Task: estimate the detailed balance with unit sticking on optB88-vdW//rev-vdW-DF2 result for HN(CH3)2 on Al-terminated D0₂₃-ZrAl3(110) (remark: the same calculation in rev-vdW-DF2 missed its lab check on binding energies).
Answer: log10 k_des(200 °C) in s⁻¹ 4.1, log10 k_des(300 °C) in s⁻¹ 6.3 and log10 k_des(400 °C) in s⁻¹ 7.7

Task: estimate the detailed balance with unit sticking on r²SCAN+rVV10//rev-vdW-DF2 result for Al/Ru-terminated RuAl(110) with adsorbed cyclo-CH2CH2CH2CH2CHCH (remark: the same calculation in rev-vdW-DF2 missed its lab check on binding energies; the slab's lower magnetic state isn't used).
Answer: log10 k_des(200 °C) in s⁻¹ 2.2, log10 k_des(300 °C) in s⁻¹ 4.8 and log10 k_des(400 °C) in s⁻¹ 6.5

Task: estimate the detailed balance with unit sticking on r²SCAN+rVV10//rev-vdW-DF2 result for Ni(CO)4/Ni2Al3(10-11) (Al-terminated) (remark: the same calculation in rev-vdW-DF2 missed its lab check on binding energies).
Answer: log10 k_des(200 °C) in s⁻¹ -6.9, log10 k_des(300 °C) in s⁻¹ -2.4 and log10 k_des(400 °C) in s⁻¹ 0.8

Q: What does detailed balance with unit sticking on r²SCAN+rVV10//rev-vdW-DF2 give for SiFI3 adsorbed on Si-terminated HfSi(210) (axes b < c < a) (remark: the same calculation in rev-vdW-DF2 missed its lab check on binding energies; an adsorbate has partly split; some starts fell apart, so it may be short-lived)?
A: The log10 k_des(200 °C) in s⁻¹ is -10.8, the log10 k_des(300 °C) in s⁻¹ is -6.1 and the log10 k_des(400 °C) in s⁻¹ is -2.8.